Computed values

[RPBE//rev-vdW-DF2] N(CH3)2(a) → CH3NCH2(a) + H(a) on RhAl(110)-Al/Rh (remark: not checked against measurements): reaction energy (each species adsorbed separately) = 0.06 eV
[rev-vdW-DF2] CH3C(CH2)CH3 adsorbate on γ-phase TiAl(110) with Al termination: longest C-C bond length within the adsorbate = 1.50 Å
[HSE06-D3(BJ)//r2SCAN+rVV10] F-terminated m-ZrO2(-111) (18.0 F nm⁻²), reaction Zr* + 4 F* + 2 PMe3(g) → Zr vacancy + ZrF4(PMe3)2(g) at a top Zr atom (originally bonded to already come out onto the surface, 6.4 Å from its site, and has 6 F), in a rebuilt form of the surface, 1.33 nm² cell (remark: not checked against measurements; the surface has many rebuilt forms, and lower ones may exist; the surface is metastable, as it has a lower form): overall reaction energy per atom removed = 0.83 eV
[r2SCAN+rVV10] isolated Nb atom on substrate-free 1H-MoS2 single layer with two side-by-side through-thickness S divacancies, at the transition state for passing through: deformation energy of the sheet = 2.20 eV
[harmonic transition-state theory on optB88-vdW//rev-vdW-DF2] the reaction CCH2CH2CH(O)CHC* + O* → CCH2CHCH(O)CHC* + OH* on Ru(0001) (remark: the same calculation in rev-vdW-DF2 missed its lab check on barriers): log10 of the forward rate constant in s⁻¹ (200 °C, per site at unit coverages) = -9.2, log10 of the forward rate constant in s⁻¹ (300 °C, per site at unit coverages) = -5.2, log10 of the forward rate constant in s⁻¹ (400 °C, per site at unit coverages) = -2.4, log10 of the backward rate constant in s⁻¹ (300 °C, per site at unit coverages) = 3.7
[r2SCAN+rVV10] self-supporting (110)-cut sheet of tetragonal anatase (I41/amd) TiO2 made up of 10 layers of cations, bare (remark: not checked against measurements): surface energy (mean of both faces) = 1.51 J/m2, magnitude of the difference between its faces' vacuum levels = 0.00 eV
[transition-state theory on ωB97M-V//r2SCAN+rVV10] H-terminated Si(100)-(2×1), one H per surface dimer atom, reaction Si-H* + SiH3Cl → Si-Cl* + SiH4, 1.18 nm² cell, gas at 10 Pa (remark: r2SCAN+rVV10 missed its lab check on sticking probabilities): log10 of the net rate per site in s⁻¹, ignoring competing reactions (150 °C) = -17.1, log10 of the net rate per site in s⁻¹, ignoring competing reactions (250 °C) = -13.5, log10 of the net rate per site in s⁻¹, ignoring competing reactions (350 °C) = -11.0, log10 of the net rate per site in s⁻¹, ignoring competing reactions (450 °C) = -9.2
[HISS] peroxide defect (q = +2) formed by hole self-trapping in amorphous Ga-Zn oxide with Ga:Zn = 2:1, on atoms within a few Å of an O site at the top of the valence band, originally bonded to Ga at 1.86 Å, Zn at 1.88 Å, Zn at 2.00 Å (remark: a learned potential made the glass; not checked against measurements, and a related check on crystals missed; a single hole may be bound too weakly; one site in one model; includes a lasting rearrangement of the glass; a lower form of another sort isn't counted): effective correlation energy U = -0.28 eV